Calculated properties

the reactant-side complex (gas-phase ligand exchange, TaCl₅ + AlH(CH₃)₂ → TaHCl₄ + Al(CH₃)₂Cl) (singlet) was studied in ωB97X-D3(BJ), where its length of the Ta–Cl bond that is cleaved in the reaction equals 2.54 Å, its tantalum-chlorine bond order from Mayer analysis for the bond that the reaction breaks equals 0.57, its length of the Al–H bond that is cleaved in the reaction equals 1.58 Å, its aluminum-hydrogen bond order from Mayer analysis for the bond that the reaction breaks equals 0.97, its Ta-H internuclear distance for the bond formed in going from reactants to products equals 4.03 Å and its Mayer bond order of the new Ta–H bond made by the reaction equals 0.00.

Within ωB97X-D3(BJ), the transition state of the gas-phase protolysis TaCl5 + CH3CH(CH3)OH → Ta(CH3CH(CH3)O)Cl4 + HCl (singlet path) is found to have an interatomic distance R(Ta-Cl) of the cleaving bond of 2.71 Å, a Mayer bond order of the breaking Ta–Cl bond of 0.46, an interatomic distance R(H-O) of the cleaving bond of 1.39 Å, a Mayer bond order of the breaking H–O bond of 0.23, a Ta-O distance (forming bond) of 1.98 Å and a MBO(Ta···O) for the bond being formed of 0.85.

Within ωB97X-D3(BJ), TaBr₅ + SiH₂Cl₂ → TaBr₄Cl + SiH₂BrCl (gas-phase ligand exchange) is found to have a r(Ta–Cl) for the bond formed in the first product of 2.31 Å, a Mayer's bond order for the new tantalum-chlorine bond in the first-listed product of 1.17, a Hirshfeld partial charge on the Ta atom of the first product of 0.50 e, a Si-Br bond length in the second product (bond formed by the reaction) of 2.20 Å, a Mayer bond order between the newly bonded Si and Br atoms in the second product of 1.18 and a Hirshfeld atomic charge of Si in the second reaction product of 0.33 e.

the activated complex of the gas-phase reaction in which SiH₄ silylates TaCl₅ to yield Ta(SiH₃)Cl₄ and HCl (singlet path) was studied in ωB97X-D3(BJ), where its interatomic distance R(Ta-Cl) of the cleaving bond equals 2.81 Å, its Mayer bond order of the breaking Ta–Cl bond equals 0.39, its interatomic distance R(H-Si) of the cleaving bond equals 2.06 Å, its Mayer bond order of the breaking H–Si bond equals 0.11, its Ta-Si distance (forming bond) equals 2.68 Å and its MBO(Ta···Si) for the bond being formed equals 0.86.

gaseous TaClBr4⁻ (doublet, anion of: tetrabromochlorotantalum) was studied in ωB97X-D3(BJ), where its r(Ta-Cl) equals 2.309 Å, its shortest center-to-ligand Ta-Br distance equals 2.476 Å, its longest Ta–Br distance from the central atom to a ligand equals 2.547 Å, its min ∠Br-Ta-Br equals 90 degrees, its maximum Br-Ta-Br angle equals 179 degrees and its smallest angle between Ta–Br and Ta–Cl bonds at the same Ta atom equals 91 degrees.